Q: What does r2SCAN+D3(BJ) give for Y4CNS2 (P2/m)?
A: The calculated energy gap is 0.00 eV.

Q: What does r2SCAN give for the neutral O_i defect in Rh3PtGa2 (P2/m) (24-atom cell, from the pure elements)?
A: The formation energy E_f is 0.77 eV.